formula	symmetry	system	method	result	experiment
rock-salt AsZr	-	treated as non-magnetic	r²SCAN	density 6.78 g/cm³; cohesive energy 5.54 eV/atom; states at Fermi level 0.505 per eV per atom	-
BaGa2Se4	Cccm	-	r²SCAN+rVV10	density 4.91 g/cm³; energy above competing phases -29 meV/atom; cohesive energy 4.00 eV/atom	density 4.78 g/cm³ (SrAl2Se4 type, directly measured density)